Formula; Space group; Functional; Shortest distance from Ta to its first shell of neighbours [Å]; Longest distance from Ta to its first shell of neighbours [Å]
TaNbAsP; Cm; DFT (r2SCAN); 2.548; 2.623
Nb2TaV2Al; C2/m; DFT (r2SCAN); 2.535; 3.079